When Cu₂SnCl₆ (No. 146) is calculated with TASK, the electron band mass is 0.77 m0.

When BaSrAgSbO6 (I-4) is calculated with DFT-LDA (remark: doubtful), the electron band mass is 1.56 m0.

We ran r²SCAN on ordered AgSe₀.₅S₁.₅ (No. 9) (remark: doubtful) and found that its electron band mass is 0.50 m0.

We ran AK13 on BaY₂O₄ (No. 227) and found that its electron band mass is 0.91 m0.

We ran r²SCAN on RaPbTeO6 (P312) and found that its electron band mass is 0.42 m0.

We ran GGA-PBEsol on CsCrTe₂ (No. 166) and found that its electron band mass is 0.27 m0.

When Al₈P₅BiAs₂ (No. 6) is calculated with r²SCAN, the electron band mass is 0.28 m0.

When ZnSnSiO5 (C2/c) is calculated with DFT-LDA, the electron band mass is 0.34 m0.

When K₂MnH₆ (No. 225) is calculated with DFT-LDA, the electron band mass is 3.04 m0.

We ran r²SCAN on CsRbCdPb (No. 40) and found that its electron band mass is 0.54 m0.

When SrCaGe (No. 129) is calculated with TASK, the electron band mass is 0.45 m0.

When a sheet of Pt3SeS5 (Cm) (2 layers) is calculated with HSE06+D3 (remark: doubtful), the electron band mass is 0.36 m0.

We ran HISS on SrAu2SiSe4 (I222) and found that its electron band mass is 0.26 m0.

When an atomically thin sheet of CdI₂ (No. 166) (2L) is calculated with r2SCAN+D3(BJ), the electron band mass is 0.46 m0.

When Cd5SeS2Te2 (Cm) is calculated with LMBJ, the electron band mass is 0.18 m0.

We ran MGGAC on Cs₂KRbTe₆ (No. 8) and found that its electron band mass is 0.44 m0.

We ran r²SCAN on MgS (Cmc21) and found that its electron band mass is 0.28 m0.

When ordered Hf₀.₅Zr₀.₅Se₃ (No. 2) is calculated with r2SCAN+D3(BJ), the electron band mass is 0.42 m0.

We ran GLLB-SC on SrCaGeS₄ (No. 43) and found that its electron band mass is 0.60 m0.

When In4Se5S3 (Cm) is calculated with r2SCAN+D3(BJ), the electron band mass is 0.21 m0.

When Ba₄H₄Se₄I₃Br (No. 8) is calculated with MS-PBEl (remark: doubtful), the electron band mass is 0.77 m0.

We ran GGA-PBEsol on LuTaN₂O (No. 69) (remark: doubtful) and found that its electron band mass is 0.41 m0.

We ran rVV10 on an atomically thin sheet of ordered Hf₀.₂₅Zr₀.₇₅S₂ (No. 10) (2L) (remark: doubtful) and found that its electron band mass is 0.53 m0.

We ran r2SCAN+D3(BJ) on a sheet of InS (R-3m) (2 layers) and found that its electron band mass is 0.23 m0.

When ordered Sn₀.₂₅Si₀.₇₅O₂ (No. 156) is calculated with GGA-PBEsol, the electron band mass is 0.77 m0.

We ran rSCAN on Y2VAsO8 (I-4m2) and found that its electron band mass is 2.14 m0.

When KPtO₆I (No. 149) is calculated with r2SCAN+D3(BJ)-ATM (remark: doubtful), the electron band mass is 2.62 m0.

When SrSbS₂I (No. 11) is calculated with HSE, the electron band mass is 0.33 m0.

When MgPbSnSe₃ (No. 156) is calculated with HSE, the electron band mass is 0.24 m0.

We ran r²SCAN on Ti3Pt2NiGe3 (Imm2) and found that its electron band mass is 1.48 m0.

When InGa2TeSe2 (Cm) is calculated with r2SCAN+D3(BJ), the electron band mass is 0.14 m0.

We ran DFT-LDA on SrAu₂SnS₄ (No. 23) and found that its electron band mass is 0.41 m0.